First-principles data

GGA-PBEsol predicts that Ba1 Ir4 La8 [C2/m] has a lattice constant a of 20.27 Å, a cell parameter along the b axis of 4.248 Å, a lattice parameter c of 13.77 Å, a theoretical density of 7.557 g cm⁻³, an avg. NN distance rNN of 2.948 Å and a β angle of the conventional unit cell of 131.6 °.